Al4NP2As in Amm2, #38
functional: PET-OMAD-S (machine-learned potential)
volume: 18 Å³/atom